1. CF3CO adsorbed on the Ru(0001) surface: rev-vdW-DF2 minimum adsorbate–surface O–Ru distance 2.04 angstrom, minimum adsorbate–surface C–Ru distance 2.11 angstrom, intramolecular O–C bond length of the adsorbed species 1.33 angstrom, C–C bond distance in the adsorbate 1.53 angstrom, largest C-F bond length inside the adsorbate 1.38 angstrom